Computed values

formula  space group  case  experiment  functional  electron affinity [eV]
Ga2O3(11-20) surface  R-3  d_slab = 10.2 Å  Ga2O3 (C2/m): electron affinity = 4 eV (approximate)  PBE  5.62
KNO3-IV(010) surface  -  d_slab = 10.6 Å  -  LDA  4.01